Simulation summary

When intermetallic BaAu$_4$Ga$_4$ (space group P4$_2$/nmc) is calculated with r2SCAN, the average volume per atom is 21 Å3/atom.